Simulation summary

We ran r2SCAN meta-GGA on Sc$_2$Hf$_4$Ta$_2$C$_7$ (R$\bar{3}$m) and found that its mass per unit volume is 10.69 g/cm3, its formation energy ΔE$_{cp}$ relative to the most competing phases is 2 meV/atom, its cohesive energy is 7.78 eV atom⁻¹ and its total DOS at the Fermi energy is 0.20 per eV per atom.

We ran r2SCAN+rVV10 on Ag$_2$CdGeS$_4$ (I$\bar{4}$) and found that its mass per unit volume is 4.84 g/cm3, its formation energy ΔE$_{cp}$ relative to the most competing phases is -7 meV/atom and its cohesive energy is 3.43 eV atom⁻¹. As measured, Ag2CdGeS4 (orthorhombic) has a density of 4.8334 g/cm³ (calculated from X-ray cell).

When MgCdO$_2$ (Pna2$_1$) is calculated with r2SCAN meta-GGA, the mass per unit volume is 5.07 g/cm3, the formation energy ΔE$_{cp}$ relative to the most competing phases is 92 meV/atom and the cohesive energy is 4.13 eV atom⁻¹.

We ran r2SCAN meta-GGA on Lu$_2$Y$_2$Ge$_3$ (I2$_1$3) and found that its mass per unit volume is 7.47 g/cm3, its formation energy ΔE$_{cp}$ relative to the most competing phases is 12 meV/atom, its cohesive energy is 5.03 eV atom⁻¹ and its total DOS at the Fermi energy is 0.07 per eV per atom.